1. trigonal Sn2GeSeTe2 (P-3m1, no. 164): LDA formation energy -0.30 eV atom⁻¹